Compound & Space group & Case & Theory & Remark & Result \\
\hline
ordered BeTe₀.₇₅Se₀.₂₅ & P-4m2, no. 115 & vacancy on the Be sublattice, 2g site at (0, 0.5, 0.61), under growth conditions most favorable to the defect & r2SCAN with HSE06 band edges & further charges may be stable & formation energy (EF = Eg/2) 0.55 eV \\
ordered Cd₀.₅Zn₀.₅SiAs₂ & I-4, no. 82 & (001) slab, top layer a half-occupied layer of As, then CdSi, from the bulk band edges & r2SCAN & - & electron affinity χ 4.08 eV \\
In2AsP & I-42d & Ni on In's site & r2SCAN+rVV10 with HSE06 band edges & - & emission bandwidth at 300 K for hole capture by a center of charge -1 0.21 eV \\
bixbyite In₂O₃ & Ia-3, no. 206 & Zr–Mo complex (Zr(In)–Mo(In)) & r2SCAN & - & E(d = 5.08 Å) − E(nearest pair) for q = +4 (lowest found) -0.11 eV; E(d = 5.13 Å) − E(nearest pair) for q = +4 (lowest found) -0.13 eV \\